Computed values

Calculations on a vacant Si site adjacent to B replacing Ge in zincblende SiGe (an ordered alloy, charge +1, C3v symmetry, local vibrational mode: the 3rd highest of 4, in a phonon gap) with DFT (r2SCAN) yield a share of the mode's kinetic energy (on the defect's B) of 0.33, a share of the mode's kinetic energy (on a Si 2.04 Å from the defect's B, the highest in share of 3 such) of 0.15, a share of the mode's kinetic energy (on a Si 2.04 Å from the defect's B, the 2nd highest in share of 3 such) of 0.13, a share of the mode's kinetic energy (on a Si 2.04 Å from the defect's B, the 3rd highest in share of 3 such) of 0.12, a share of the mode's kinetic energy (on a nearby Ge, the highest in share of 3 such) of 0.07 and a share of the mode's kinetic energy (on a nearby Ge, the 2nd highest in share of 3 such) of 0.06.

With DFT (r2SCAN), we obtain for a vacant In site adjacent to N replacing O in bixbyite In2O3 (charge 0, C1 symmetry, local vibrational mode: the 2nd highest of 2, in a phonon gap) (remark: may lie within the host's longitudinal optical band) a share of the mode's kinetic energy (on the defect's N) of 0.50, a share of the mode's kinetic energy (on an O 1.25 Å from the defect's N) of 0.35 and an angle of the motion from a ⟨110⟩ direction (for the defect's N) of 5 degrees.